First-principles data

reaction Ta(NH3)Cp(CO)4* → TaCp(CO)4* + NH3* on N-terminated ε-TaN(10-11) | rev-vdW-DF2 (remark: this method missed its lab check) | forward barrier E_a,fwd, referenced to the adsorbed reactant 0.75 eV
reaction Zr(N(CH3)2)* → Zr(CH3NCH2)* + H* on Al-terminated D023-ZrAl3(110) | r²SCAN+rVV10//rev-vdW-DF2 (remark: the same calculation in rev-vdW-DF2 missed its lab check; the barrier may be too low, as DFT didn't follow the whole path) | forward barrier E_a,fwd, referenced to the adsorbed reactant 0.76 eV
reaction Al(CH3)3* → Al(CH3)2* + CH3* on Al-terminated γ-TiAl(110) precovered with 8.8 CH3 per nm², in-plane cell area 1.37 nm² | optB88-vdW//rev-vdW-DF2 (remark: the same calculation in rev-vdW-DF2 missed its lab check on clean surfaces' barriers; the surface itself rearranges; an adsorbed state may be short-lived; it may split as it lands; the layer has a lower arrangement that the search missed; the saddle has no imaginary mode on a rigid slab; the layer rearranges into a higher form than its reference, and a lower one may exist; the search may have missed a lower arrangement of the layer; may include a further rebuilding of the surface; the layer is metastable) | forward barrier E_a,fwd, referenced to the adsorbed reactant 2.50 eV
Al(CH2CHCH2)* dissociation to Al* + CH2CHCH2* on the Al-terminated (10-11) surface of Ni2Al3 | r²SCAN+rVV10//rev-vdW-DF2 (remark: the same calculation in rev-vdW-DF2 missed its lab check) | forward barrier E_a,fwd, referenced to the adsorbed reactant 0.82 eV